Relaxed structures from a DFT study of a Si vacancy near the interface of HfO2 on Si(001)

They can include metastable forms and reference structures, such as a clean host or a free molecule. Learned potentials proposed many of the starting structures, and made any amorphous part.

A periodic cell (H4Hf39O90Si103, charge +2), relaxed in HSE06:
236
Lattice="10.8885 0 0 0 10.8885 0 -0.3885 -0.5417 31.6355" pbc="T T T"
O 7.249 9.985 0.181
O 1.233 4.152 0.32
Si 6.027 0.259 0.443
Si 0.308 10.094 0.472
Si 2.412 3.027 0.571
Si 10.865 5.155 0.658
O 4.659 10.298 0.683
Si 6.078 5.168 0.798
Si 2.089 8.517 0.799
Si 7.633 3.319 0.956
O 9.788 9.389 1.026
Si 8.193 9.327 1.42
Si 1.188 1.23 1.715
Si 4.07 4.191 1.879
Si 1.131 6.77 1.947
Si 3.873 9.515 1.914
Si 6.999 7.099 1.984
Si 9.423 4.127 2.135
Si 6.708 1.555 2.19
Si 2.616 0.098 3.245
Si 10.778 2.581 3.232
Si 5.303 8.168 3.249
Si 2.628 5.452 3.27
Si 7.95 10.825 3.317
Si 5.206 2.815 3.406
Si 8.12 5.582 3.418
Si 0.082 7.904 3.652
Si 9.421 1.258 4.616
Si 1.237 4.033 4.575
Si 3.951 6.816 4.638
Si 3.888 1.414 4.722
Si 6.672 4.154 4.67
Si 1.272 9.618 4.652
Si 6.562 9.551 4.688
Si 9.355 6.847 4.886
Si 8.031 2.684 5.938
Si 5.253 0.032 6.044
Si -0.069 5.39 6.027
Si 5.297 5.475 6.037
Si 2.59 8.154 6.007
Si 10.746 -0.013 6.05
Si 2.544 2.761 6.054
Si 7.953 8.257 6.092
Si 9.376 4.046 7.324
Si 1.193 1.379 7.384
Si 6.66 1.376 7.365
Si 3.932 4.107 7.394
Si 1.237 6.794 7.388
Si 6.634 6.837 7.399
Si 3.911 9.543 7.379
Si 9.37 9.55 7.423
Si 2.548 0.004 8.711
Si 5.294 2.725 8.728
Si 10.722 2.729 8.725
Si 8.026 5.438 8.669
Si 10.725 8.146 8.73
Si 5.26 8.176 8.737
Si 8.002 0.023 8.758
Si 2.583 5.45 8.773
Si 6.672 4.108 10.042
Si 3.904 1.35 10.066
Si 9.373 1.386 10.091
Si 1.193 4.07 10.099
Si 3.946 6.81 10.119
Si 9.367 6.765 10.074
Si 1.211 9.522 10.06
Si 6.616 9.53 10.09
Si -0.13 0.012 11.398
Si 5.235 -0.005 11.437
Si 2.553 2.694 11.447
Si 8.025 2.779 11.408
Si 5.314 5.417 11.436
Si 7.95 8.098 11.401
Si 2.562 8.173 11.429
Si 10.728 5.428 11.459
Si 9.35 9.506 12.622
Si 6.586 1.456 12.675
Si 1.201 1.342 12.838
Si 3.946 4.045 12.774
Si 9.37 4.083 12.844
Si 1.247 6.778 12.776
Si 3.888 9.511 12.828
Si 6.632 6.743 12.853
Si 7.978 0.052 13.835
Si 10.686 8.159 13.979
Si 2.646 5.412 14.141
Si 2.554 -0.011 14.225
Si -0.126 2.74 14.2
Si 5.284 2.717 14.184
Si 5.211 8.093 14.164
Si 7.992 5.378 14.251
Si 6.67 9.595 15.171
Si 9.225 1.342 15.308
Si 9.473 6.775 15.427
Si 1.129 9.425 15.429
Si 3.98 1.311 15.594
Si 1.312 4.079 15.558
Si 6.598 4.04 15.671
Si 3.921 6.737 15.658
Si 8.111 8.347 16.43
Si 10.341 -0.264 16.52
Si 0.334 5.868 16.72
Si 1.974 7.623 16.659
Si 5.555 -0.026 16.78
Si 7.675 2.284 16.821
Si 2.933 2.959 16.92
Si 5.125 5.236 17.139
O 9.189 9.506 17.174
O 6.651 1.079 17.349
O 6.998 7.687 17.373
O 3.995 4.071 17.573
O 10.615 0.445 17.991
H 8.406 2.799 18.003
O 4.999 9.879 18.012
H 2.144 8.064 18.06
O -0.052 5.413 18.227
O 2.465 2.244 18.327
O 5.674 5.847 18.576
Hf 5.949 7.957 19.052
Hf 9.266 10.194 19.224
Hf 1.022 1.37 19.446
O 7.696 8.995 19.446
O 1.661 10.259 19.485
O 3.828 7.807 19.585
O 5.949 3.248 19.699
Hf 3.622 9.919 19.689
O 10.606 2.819 19.822
O 8.497 6.147 19.812
O 8.104 0.816 19.884
Hf 10.044 4.818 19.921
O 4.488 0.923 20.133
Hf 4.067 3.08 20.212
O 10.145 8.686 20.164
Hf 6.773 4.931 20.45
O 2.513 4.422 20.458
O 8.461 3.737 20.634
O 5.401 9.469 20.617
O 10.501 0.331 20.741
Hf 6.365 0.421 20.869
O 6.489 7.186 20.918
O 2.185 1.901 21.046
Hf 3.193 6.434 21.039
O 4.791 5.003 21.137
Hf 8.467 7.796 21.113
Hf 9.158 1.964 21.33
Hf 0.815 9.5 21.421
O 0.337 5.21 21.46
O 1.442 7.557 21.554
O 2.858 10.058 21.617
O 7.562 9.808 21.889
O 7.198 1.836 22.098
Hf 1.565 3.681 22.194
O 4.356 2.678 22.264
O 4.176 7.451 22.348
O 9.082 6.218 22.367
O -0.277 2.738 22.539
O 6.866 4.801 22.527
O 10.019 8.576 22.644
Hf 5.64 8.659 22.589
Hf 3.372 0.825 22.691
O 5.361 0.042 22.752
O 2.967 5.202 22.898
Hf 0.103 6.653 22.967
O 9.172 0.688 23.264
Hf 4.986 4.419 23.272
O 7.456 7.936 23.341
O 0.778 10.347 23.325
O 2.007 2.07 23.548
Hf 8.645 9.674 23.652
Hf 0.174 1.351 24.023
Hf 6.716 1.525 24.026
O 0.776 4.931 23.987
Hf 7.771 5.96 23.966
O 1.545 7.558 24.333
O 3.126 10.402 24.303
O 5.645 6.014 24.415
O 5.103 8.565 24.632
O 6.216 3.311 24.676
O 9.873 6.634 24.818
O 6.829 -0.302 24.917
O 4.746 1.375 24.94
Hf 2.564 5.785 24.891
O 3.69 4.084 25.06
O 8.55 4.449 25.104
Hf 1.533 9.448 25.134
O 8.245 1.718 25.542
O 0.241 2.767 25.456
O 8.983 9.484 25.629
Hf 4.706 10.323 25.57
Hf 10.472 4.682 25.716
O 0.684 0.303 25.757
O 7.537 6.875 25.942
Hf 5.562 7.176 26.083
Hf 4.417 2.797 26.438
O 3.598 6.664 26.447
O 1.351 5.472 26.46
O 3.07 9.292 26.52
Hf 7.583 3.458 26.616
Hf 9.327 7.597 26.58
Hf 7.937 0.092 26.713
O 5.707 4.412 26.883
O 0.271 8.57 26.908
O 6.06 9.132 26.931
O 6.448 1.801 27.19
Hf 0.408 1.785 27.26
O 2.426 2.673 27.319
O 9.657 3.305 27.253
O 4.199 0.535 27.421
O 9.856 5.86 27.479
O 9.714 0.428 27.727
Hf 2.215 6.452 28.051
O 8.698 8.636 28.295
O 1.342 0.098 28.419
O 5.943 6.909 28.354
Hf 3.002 9.881 28.385
O 7.177 -0.108 28.647
O 7.683 4.265 28.6
Hf -0.277 9.721 28.555
O 4.652 2.915 28.756
O 3.567 5.232 28.828
Hf 6.568 8.802 28.798
Hf 5.501 1.007 28.927
Hf 5.715 4.897 28.888
O 2.046 8.248 28.92
Hf 9.985 4.451 28.981
O 0.412 2.818 29.051
O 1.07 5.193 29.126
Hf 2.413 3.486 29.163
O 4.825 9.73 29.301
O -0.311 9.77 30.522
O 2.671 2.277 30.733
O 5.514 0.784 30.891
O 5.571 4.938 30.853
O 9.725 4.965 30.905
H 2.173 7.453 31.13
H 7.643 2.403 31.203

A periodic cell (H4Hf39O90Si103, charge +1, net moment 1 μB), relaxed in HSE06:
236
Lattice="10.8885 0 0 0 10.8885 0 -0.3885 -0.5417 31.6355" pbc="T T T"
O 7.175 9.965 0.126
O 1.231 4.164 0.307
Si 5.976 0.249 0.441
Si 0.296 10.11 0.45
Si 2.4 3.032 0.581
Si 10.87 5.178 0.671
O 4.598 10.307 0.677
Si 6.065 5.159 0.812
Si 2.043 8.496 0.806
O 9.708 9.449 0.822
Si 7.618 3.308 0.959
Si 8.169 9.324 1.363
Si 1.175 1.229 1.722
Si 4.053 4.189 1.897
Si 3.827 9.509 1.916
Si 1.074 6.788 1.998
Si 6.994 7.093 1.981
Si 9.411 4.129 2.127
Si 6.699 1.534 2.182
Si 10.765 2.585 3.233
Si 5.287 8.163 3.235
Si 2.574 0.073 3.268
Si 2.595 5.467 3.253
Si 7.958 10.803 3.281
Si 5.197 2.795 3.401
Si 8.118 5.586 3.433
Si 10.743 8.069 3.501
Si 9.417 1.236 4.603
Si 1.231 4.032 4.578
Si 3.938 6.806 4.633
Si 1.246 9.547 4.648
Si 3.879 1.39 4.716
Si 6.669 4.137 4.66
Si 6.573 9.531 4.669
Si 9.391 6.829 4.883
Si 8.032 2.667 5.93
Si 5.259 0.01 6.031
Si 10.752 -0.038 6.029
Si 2.539 2.745 6.045
Si 10.797 5.373 6.034
Si 5.29 5.46 6.025
Si 2.591 8.162 5.999
Si 7.957 8.218 6.07
Si 9.386 4.017 7.329
Si 1.19 1.357 7.373
Si 6.66 1.359 7.354
Si 3.929 4.091 7.386
Si 1.24 6.781 7.372
Si 6.634 6.818 7.391
Si 3.925 9.514 7.375
Si 9.364 9.533 7.403
Si 2.556 -0.015 8.697
Si 8.004 0.003 8.748
Si 5.295 2.709 8.718
Si 10.724 2.7 8.728
Si 8.028 5.417 8.659
Si 10.725 8.132 8.714
Si 5.27 8.159 8.739
Si 2.581 5.439 8.762
Si 6.674 4.093 10.036
Si 1.213 9.506 10.048
Si 3.904 1.334 10.058
Si 9.375 1.362 10.09
Si 1.196 4.055 10.092
Si 3.948 6.793 10.114
Si 9.369 6.751 10.062
Si 6.623 9.512 10.089
Si -0.125 -0.007 11.395
Si 5.238 -0.018 11.43
Si 2.557 2.681 11.44
Si 8.029 2.763 11.403
Si 5.317 5.402 11.432
Si 7.958 8.084 11.398
Si 2.564 8.16 11.422
Si 10.73 5.415 11.451
Si 9.357 9.49 12.622
Si 6.589 1.443 12.673
Si 1.206 1.329 12.832
Si 3.949 4.032 12.772
Si 9.374 4.071 12.839
Si 6.636 6.73 12.848
Si 1.25 6.766 12.771
Si 3.891 9.498 12.823
Si 7.983 0.039 13.832
Si 10.692 8.147 13.98
Si 2.649 5.401 14.138
Si 2.559 -0.021 14.222
Si -0.12 2.73 14.196
Si 5.289 2.706 14.182
Si 7.997 5.367 14.248
Si 5.216 8.082 14.161
Si 6.675 9.585 15.171
Si 9.23 1.332 15.305
Si 9.476 6.765 15.428
Si 1.134 9.417 15.429
Si 3.984 1.303 15.595
Si 1.316 4.071 15.559
Si 6.602 4.032 15.671
Si 3.925 6.728 15.656
Si 8.118 8.341 16.432
Si 10.348 -0.269 16.521
Si 0.338 5.86 16.72
Si 1.978 7.614 16.659
Si 5.561 -0.033 16.779
Si 7.681 2.276 16.816
Si 2.94 2.954 16.922
Si 5.131 5.231 17.141
O 9.195 9.501 17.181
O 6.659 1.071 17.352
O 7.01 7.685 17.384
O 4.003 4.065 17.583
O 10.621 0.444 17.994
H 8.411 2.791 18
O 5.007 9.874 18.019
H 2.148 8.053 18.061
O -0.048 5.413 18.233
O 2.47 2.245 18.334
O 5.678 5.847 18.58
Hf 5.954 7.962 19.054
Hf 9.268 10.198 19.226
Hf 1.023 1.375 19.448
O 7.699 9.002 19.454
O 1.666 10.264 19.492
O 3.833 7.812 19.593
O 5.953 3.247 19.716
Hf 3.628 9.925 19.692
O 10.607 2.824 19.821
O 8.502 6.154 19.82
O 8.107 0.821 19.89
Hf 10.048 4.824 19.926
O 4.49 0.93 20.133
Hf 4.067 3.086 20.214
O 10.146 8.693 20.173
O 2.515 4.431 20.465
Hf 6.775 4.939 20.454
O 8.464 3.744 20.639
O 5.405 9.48 20.624
O 10.504 0.338 20.743
Hf 6.366 0.434 20.874
O 6.491 7.194 20.921
Hf 3.199 6.443 21.047
O 2.184 1.907 21.05
O 4.793 5.012 21.139
Hf 8.467 7.804 21.122
Hf 9.163 1.97 21.334
Hf 0.82 9.508 21.426
O 0.338 5.218 21.466
O 1.445 7.565 21.558
O 2.866 10.064 21.621
O 7.56 9.819 21.896
O 7.204 1.844 22.106
Hf 1.57 3.691 22.202
O 4.353 2.688 22.268
O 9.085 6.23 22.374
O 4.181 7.463 22.355
O -0.273 2.749 22.54
O 6.867 4.816 22.53
Hf 5.641 8.674 22.599
Hf 3.372 0.831 22.698
O 10.024 8.589 22.655
O 5.361 0.057 22.755
O 2.972 5.213 22.904
Hf 0.106 6.662 22.975
O 9.183 0.694 23.265
Hf 4.99 4.43 23.282
O 7.458 7.946 23.343
O 0.795 10.361 23.323
O 2.012 2.084 23.554
Hf 8.643 9.686 23.66
Hf 0.179 1.361 24.027
Hf 6.719 1.539 24.036
O 0.781 4.942 23.994
Hf 7.772 5.971 23.974
O 1.554 7.569 24.331
O 3.137 10.417 24.313
O 5.646 6.028 24.426
O 5.11 8.579 24.644
O 6.222 3.329 24.671
O 9.876 6.643 24.822
O 6.83 -0.291 24.919
Hf 2.572 5.798 24.9
O 4.754 1.391 24.955
O 3.694 4.096 25.067
O 8.553 4.459 25.108
Hf 1.538 9.456 25.143
O 8.243 1.725 25.545
O 0.243 2.781 25.457
O 8.977 9.495 25.633
Hf 4.715 10.339 25.585
Hf 10.472 4.694 25.726
O 0.685 0.315 25.752
O 7.542 6.887 25.943
Hf 5.57 7.195 26.102
Hf 4.413 2.811 26.459
O 1.355 5.488 26.465
O 3.603 6.68 26.454
O 3.08 9.307 26.527
Hf 7.585 3.469 26.626
Hf 9.33 7.61 26.586
Hf 7.936 0.097 26.729
O 5.709 4.423 26.889
O 0.279 8.58 26.869
O 6.083 9.151 26.949
O 6.455 1.813 27.2
Hf 0.409 1.801 27.264
O 2.428 2.695 27.327
O 9.656 3.319 27.253
O 4.202 0.551 27.431
O 9.858 5.875 27.483
O 9.718 0.441 27.723
Hf 2.211 6.465 28.06
O 8.717 8.655 28.299
O 1.356 0.127 28.386
O 5.953 6.929 28.364
Hf 3.004 9.897 28.393
Hf -0.251 9.731 28.545
O 7.684 4.28 28.6
O 7.18 -0.093 28.668
O 4.653 2.93 28.757
O 3.567 5.251 28.835
Hf 6.578 8.819 28.838
Hf 5.5 1.022 28.944
Hf 5.715 4.912 28.903
O 2.004 8.278 28.896
Hf 9.983 4.464 28.996
O 0.41 2.832 29.05
O 1.067 5.209 29.128
Hf 2.408 3.501 29.183
O 4.824 9.729 29.298
O -0.225 9.829 30.486
O 2.663 2.285 30.734
O 5.452 0.787 30.893
O 5.567 4.928 30.856
O 9.724 4.972 30.903
H 2.148 7.46 31.131
H 7.609 2.398 31.195

A periodic cell (H4Hf39O90Si103), relaxed in HSE06:
236
Lattice="10.8885 0 0 0 10.8885 0 -0.3885 -0.5417 31.6355" pbc="T T T"
O 1.218 4.179 0.418
Si 5.483 10.444 0.478
Si 2.391 3.035 0.57
Si 10.855 5.193 0.689
Si 2.212 8.359 0.745
Si 7.483 3.08 0.786
Si 5.827 4.905 0.929
Si 1.307 1.221 1.689
Si 6.798 1.052 1.867
Si 3.92 9.43 1.932
Si 3.95 4.02 1.983
Si 9.338 3.958 1.966
Si 0.951 6.893 2.009
Si 6.765 6.648 2.163
Si 10.754 2.494 3.148
Si 2.639 0.017 3.239
Si 5.365 2.533 3.264
Si 2.519 5.472 3.269
Si 5.292 8.082 3.307
Si 10.472 8.379 3.334
Si 8.3 10.562 3.267
Si 8.214 5.385 3.44
Si 1.207 3.964 4.523
Si 9.436 1.22 4.619
Si 6.694 3.989 4.608
Si 6.716 9.436 4.608
Si 1.213 9.541 4.587
Si 3.97 1.299 4.67
Si 3.914 6.739 4.657
Si 9.454 6.829 4.763
Si 8.056 2.62 5.949
Si 5.353 -0.074 5.968
Si 10.786 -0.051 6.03
Si 2.579 2.681 5.96
Si -0.062 5.361 5.967
Si 5.299 5.35 5.965
Si 2.556 8.132 5.958
Si 7.999 8.105 6.053
Si 1.241 1.33 7.344
Si 6.693 1.286 7.341
Si 3.94 4.018 7.345
Si 9.411 4.017 7.288
Si 1.255 6.736 7.349
Si 6.64 6.726 7.343
Si 3.953 9.467 7.302
Si 9.395 9.47 7.366
Si 8.047 5.378 8.64
Si 2.606 -0.051 8.651
Si 8.037 -0.061 8.724
Si 5.314 2.649 8.686
Si 10.76 2.686 8.678
Si 2.608 5.389 8.723
Si 5.282 8.097 8.677
Si 10.75 8.088 8.695
Si 3.93 1.289 10.037
Si 9.407 1.332 10.039
Si 6.691 4.046 9.999
Si 9.383 6.718 10.041
Si 1.25 9.476 10.003
Si 6.634 9.456 10.046
Si 1.217 4.025 10.064
Si 3.968 6.752 10.074
Si -0.092 -0.033 11.35
Si 5.262 -0.068 11.403
Si 2.577 2.645 11.407
Si 8.052 2.723 11.362
Si -0.138 5.386 11.424
Si 5.343 5.371 11.394
Si 2.591 8.131 11.383
Si 7.978 8.055 11.375
Si 6.611 1.405 12.634
Si 9.384 9.472 12.587
Si 3.966 4.009 12.726
Si 1.264 6.756 12.733
Si 1.226 1.297 12.803
Si 9.392 4.036 12.805
Si 6.654 6.705 12.817
Si 3.907 9.463 12.804
Si 8.017 0.023 13.802
Si 10.716 8.136 13.962
Si 5.297 2.677 14.13
Si 2.67 5.395 14.08
Si 5.245 8.062 14.143
Si 2.567 -0.053 14.204
Si -0.099 2.701 14.165
Si 8.023 5.351 14.208
Si 6.702 9.582 15.142
Si 9.267 1.297 15.29
Si 9.486 6.759 15.402
Si 1.136 9.405 15.441
Si 1.33 4.083 15.493
Si 3.984 1.295 15.557
Si 6.613 4.01 15.597
Si 3.936 6.701 15.619
Si 8.129 8.334 16.423
Si 2 7.591 16.644
Si 10.33 10.579 16.566
Si 5.575 -0.017 16.733
Si 0.349 5.851 16.694
Si 7.708 2.282 16.76
Si 2.92 2.958 16.866
Si 5.15 5.192 17.082
O 9.184 9.471 17.193
O 6.663 1.101 17.296
O 6.975 7.631 17.281
O 4.042 4.004 17.55
H 8.408 2.822 17.948
O 5.02 9.901 17.945
O 10.563 0.419 18.021
H 2.199 8.001 18.049
O 2.326 2.337 18.249
O -0.023 5.405 18.194
O 5.724 5.762 18.501
Hf 5.977 8.009 18.985
O 7.709 8.975 19.35
Hf 9.188 10.258 19.321
Hf 0.977 1.417 19.438
O 3.924 7.949 19.546
O 1.686 10.333 19.52
Hf 3.694 10.046 19.703
O 10.554 2.855 19.764
O 8.563 6.149 19.808
O 8.05 0.937 19.887
O 4.308 1.117 19.891
Hf 10.099 4.871 19.941
O 5.951 3.05 20.028
Hf 3.904 3.22 20.157
O 10.105 8.774 20.289
O 2.468 4.61 20.434
Hf 6.829 4.983 20.429
O 8.491 3.792 20.637
O 5.515 9.811 20.614
O 6.511 7.141 20.7
O 10.473 0.407 20.758
Hf 6.21 1.006 20.764
O 2.066 2.022 21.033
O 4.801 5.106 21.018
Hf 3.337 6.687 21.111
Hf 8.37 7.869 21.143
Hf 9.201 2.034 21.377
O 0.337 5.318 21.505
O 1.522 7.686 21.535
Hf 0.857 9.619 21.452
O 2.952 10.104 21.617
O 7.741 9.856 21.808
O 7.306 1.969 22.206
O 4.006 2.943 22.188
Hf 1.655 3.864 22.244
O 4.439 7.723 22.3
O 9.14 6.382 22.387
O -0.236 2.886 22.538
O 6.89 4.94 22.479
O 5.209 0.525 22.627
Hf 3.164 0.911 22.726
Hf 5.731 9.179 22.708
O 10.249 8.767 22.847
O 2.994 5.523 22.866
Hf 0.162 6.803 22.962
Hf 4.966 4.595 23.146
O 1.085 -0.135 23.196
O 7.415 7.975 23.209
O 9.248 0.821 23.384
O 2.037 2.34 23.658
Hf 8.666 9.797 23.678
O 0.851 5.085 24.044
Hf 7.851 6.022 23.988
Hf 6.801 1.498 24.127
Hf 0.217 1.56 24.074
O 1.621 7.794 24.308
O 6.778 10.393 24.257
O 5.812 3.224 24.386
O 3.242 -0.103 24.533
O 5.741 6.016 24.46
O 4.944 8.751 24.712
O 9.924 6.654 24.81
O 3.642 4.356 24.934
Hf 2.565 6.071 24.92
O 8.524 4.436 25.269
Hf 1.613 9.635 25.266
O 0.308 2.906 25.585
O 5.241 1.285 25.692
O 8.831 9.631 25.687
O 0.618 0.43 25.75
O 8 1.562 25.784
Hf 10.528 4.833 25.777
O 7.643 7.09 25.772
Hf 5.664 7.333 25.962
Hf 4.619 10.314 25.995
Hf 4.455 3.081 26.139
O 3.682 6.875 26.422
Hf 9.384 7.778 26.526
O 1.441 5.713 26.551
O 0.294 8.742 26.667
O 2.943 9.556 26.781
Hf 7.817 3.3 26.951
O 6.179 9.255 27.005
O 5.885 4.098 27.056
Hf 7.99 -0.132 27.315
Hf 0.442 1.799 27.381
O 2.825 2.795 27.375
O 9.799 3.403 27.413
O 9.924 6.012 27.5
O 9.784 0.526 27.919
O 6.057 6.746 27.903
O 4.419 0.372 28.13
O 7.137 1.681 28.073
Hf 2.485 6.742 28.128
O 8.896 8.888 28.18
O 1.373 0.221 28.395
Hf -0.077 9.667 28.603
O 7.856 4.365 28.769
O 3.814 5.36 28.808
O 1.607 8.431 28.912
O 0.679 3.021 29.026
Hf 10.264 4.672 29.016
Hf 5.965 5.012 29
Hf 6.219 8.476 29.017
O 4.252 8.386 29.07
Hf 3.016 10.019 29.067
Hf 2.673 3.657 29.177
O 1.33 5.399 29.177
O 6.972 10.369 29.172
Hf 5.693 1.181 29.374
O 5.031 3.114 29.441
O 7.077 6.876 30.153
O -0.359 9.751 30.587
O 4.802 -0.104 30.775
O 2.729 2.435 30.768
O 9.821 5.067 30.909
O 2.24 10.301 30.889
H 7.425 2.298 30.962
O 5.427 5.433 31.192
H 2.454 7.121 31.224
O 5.818 8.48 31.483
Si 6.35 6.88 31.593
Si 0.869 9.844 31.631

A periodic cell (H4Hf39O90Si103), relaxed in HSE06:
236
Lattice="10.8885 0 0 0 10.8885 0 -0.3885 -0.5417 31.6355" pbc="T T T"
O 1.242 4.194 0.378
Si 2.498 3.151 0.596
Si -0.002 5.211 0.657
Si 5.642 10.782 0.7
Si 5.965 5.135 0.767
Si 2.364 8.488 0.75
Si 7.389 9.08 0.815
Si 7.496 3.267 0.863
Si 1.379 1.329 1.675
Si 4.069 4.245 1.936
Si 1.177 6.859 1.906
Si 6.788 7.001 1.95
O 8.486 9.803 1.89
Si 9.363 4.082 2.001
Si 4.017 9.595 1.961
Si 6.586 1.497 2.092
Si 10.78 2.574 3.123
Si 7.976 10.82 3.134
Si 2.675 0.123 3.24
Si 2.608 5.507 3.286
Si 8.1 5.572 3.316
Si 5.275 8.149 3.321
Si 5.228 2.827 3.404
Si 0.123 7.953 3.611
Si 9.426 1.242 4.507
Si 1.223 4.025 4.515
Si 6.697 4.168 4.641
Si 6.658 9.534 4.617
Si 1.295 9.662 4.632
Si 3.934 1.415 4.723
Si 3.921 6.825 4.688
Si 9.38 6.826 4.781
Si 8.054 2.67 5.875
Si 5.325 0.015 5.988
Si 10.738 0.006 6.002
Si 2.547 2.761 6.008
Si -0.07 5.384 5.973
Si 5.307 5.468 6.021
Si 2.573 8.18 6.014
Si 8.004 8.23 6.037
Si 1.197 1.385 7.342
Si 6.691 1.373 7.325
Si 9.388 4.036 7.277
Si 3.95 9.553 7.338
Si 3.935 4.099 7.364
Si 1.224 6.791 7.359
Si 6.658 6.837 7.358
Si 9.39 9.543 7.382
Si 8.04 5.43 8.628
Si 2.571 0.013 8.662
Si 8.019 0.014 8.721
Si 5.307 2.714 8.688
Si 10.734 2.731 8.691
Si 2.589 5.45 8.736
Si 10.731 8.145 8.707
Si 5.282 8.175 8.701
Si 3.917 1.347 10.036
Si 6.683 4.104 10.001
Si 9.371 6.76 10.045
Si 1.235 9.524 10.016
Si 9.388 1.379 10.055
Si 1.202 4.071 10.068
Si 3.959 6.809 10.079
Si 6.63 9.527 10.061
Si -0.111 0.007 11.361
Si 5.242 -0.015 11.41
Si 2.563 2.692 11.414
Si 8.033 2.772 11.37
Si 5.328 5.416 11.398
Si 10.737 5.426 11.43
Si 7.961 8.097 11.376
Si 2.577 8.175 11.392
Si 6.597 1.448 12.642
Si 9.371 9.503 12.595
Si 3.955 4.048 12.734
Si 1.255 6.787 12.739
Si 1.212 1.335 12.808
Si 9.379 4.073 12.812
Si 6.64 6.743 12.824
Si 3.895 9.502 12.809
Si 7.998 0.051 13.807
Si 10.698 8.155 13.966
Si 5.282 2.706 14.138
Si 2.657 5.424 14.094
Si 5.225 8.09 14.148
Si 2.551 -0.024 14.205
Si -0.116 2.732 14.173
Si 8.007 5.378 14.215
Si 6.69 9.599 15.144
Si 9.251 1.319 15.298
Si 9.479 6.772 15.413
Si 1.127 9.418 15.433
Si 1.321 4.099 15.504
Si 3.974 1.31 15.557
Si 6.604 4.028 15.606
Si 3.929 6.723 15.634
Si 8.106 8.337 16.425
Si 10.321 10.587 16.553
Si 5.557 -0.015 16.739
Si 0.342 5.861 16.712
Si 1.988 7.611 16.651
Si 7.688 2.29 16.773
Si 2.91 2.96 16.873
Si 5.142 5.198 17.094
O 9.172 9.477 17.181
O 6.641 1.109 17.298
O 6.956 7.641 17.29
O 4.027 4.015 17.534
O 5.003 9.89 17.938
O 10.575 0.405 18.011
H 8.386 2.825 17.966
H 2.182 8.04 18.051
O 2.331 2.306 18.244
O -0.026 5.395 18.207
O 5.726 5.744 18.518
Hf 5.98 7.969 19.025
Hf 9.217 10.21 19.302
Hf 0.992 1.381 19.441
O 7.727 8.932 19.373
O 1.683 10.284 19.508
O 3.919 7.877 19.558
Hf 3.688 9.985 19.691
O 10.56 2.812 19.76
O 8.557 6.102 19.816
O 8.063 0.868 19.881
O 4.329 1.047 19.913
Hf 10.096 4.825 19.95
O 5.97 2.99 20.03
Hf 3.939 3.15 20.22
O 10.115 8.719 20.276
O 2.489 4.544 20.474
Hf 6.829 4.922 20.456
O 5.506 9.717 20.6
O 10.484 0.355 20.742
O 8.498 3.742 20.658
O 6.518 7.093 20.734
Hf 6.228 0.885 20.771
O 2.09 1.963 21.037
O 4.816 5.034 21.055
Hf 3.351 6.607 21.131
Hf 8.383 7.824 21.151
Hf 9.201 1.972 21.373
Hf 0.866 9.551 21.438
O 0.34 5.262 21.508
O 1.531 7.616 21.558
O 2.958 10.035 21.6
O 7.666 9.822 21.842
O 7.298 1.895 22.201
O 4.056 2.841 22.231
Hf 1.646 3.794 22.258
O 4.423 7.663 22.323
O 9.131 6.321 22.384
O -0.231 2.814 22.524
O 6.889 4.873 22.507
O 5.222 0.421 22.644
Hf 3.164 0.818 22.742
O 10.218 8.707 22.82
Hf 5.72 9.092 22.756
O 3.039 5.417 22.909
Hf 0.153 6.744 22.972
O 1.109 -0.223 23.173
Hf 4.994 4.496 23.225
O 7.431 7.931 23.237
O 9.269 0.729 23.325
O 2.035 2.25 23.646
Hf 8.649 9.737 23.684
Hf 0.213 1.456 24.044
O 0.864 5.018 24.02
Hf 7.827 5.979 23.991
Hf 6.733 1.44 24.099
O 1.626 7.704 24.333
O 6.75 10.322 24.353
O 3.267 -0.262 24.515
O 5.883 3.183 24.459
O 5.712 5.981 24.488
O 9.915 6.607 24.806
O 4.982 8.595 24.768
Hf 2.613 5.966 24.912
O 3.643 4.22 25.059
O 8.544 4.376 25.169
Hf 1.646 9.531 25.292
O 0.264 2.813 25.52
O 0.625 0.323 25.72
O 5.151 1.247 25.675
O 8.012 1.506 25.7
Hf 10.511 4.741 25.728
O 8.89 9.549 25.674
O 7.63 6.965 25.839
Hf 4.676 10.22 25.991
Hf 5.669 7.233 26.092
Hf 4.417 2.981 26.36
O 1.399 5.604 26.488
O 3.67 6.764 26.479
Hf 9.38 7.697 26.542
O 0.328 8.611 26.733
Hf 7.792 3.295 26.833
O 3.004 9.411 26.785
O 5.934 4.218 26.875
O 6.231 9.188 26.999
Hf 8.002 -0.109 27.201
Hf 0.491 1.743 27.332
O 2.531 2.651 27.304
O 9.772 3.332 27.33
O 9.901 5.918 27.479
O 9.783 0.438 27.881
O 7.084 1.722 27.928
O 4.415 0.255 28.069
Hf 2.284 6.583 28.054
O 6.157 6.741 28.169
O 8.861 8.791 28.2
O 1.377 0.121 28.342
Hf -0.082 9.63 28.597
O 7.824 4.314 28.721
O 3.669 5.278 28.717
O 4.742 2.95 28.752
Hf 5.831 4.869 28.871
O 1.689 8.324 28.94
Hf 10.1 4.546 28.992
Hf 3.063 9.873 29.02
O 7.037 -0.392 29.052
O 0.542 2.891 29.069
Hf 2.525 3.567 29.12
O 1.19 5.276 29.138
Hf 6.518 8.537 29.118
Hf 5.672 1.137 29.263
O 4.602 8.655 29.442
O -0.255 9.781 30.58
O 2.353 -0.527 30.831
O 2.825 2.522 30.784
O 5.519 4.929 30.826
O 5.066 0.168 30.927
O 9.8 5.065 30.903
O 7.382 8.208 30.921
H 7.344 2.335 31.051
H 2.606 7.242 31.237
Si 0.984 9.939 31.599
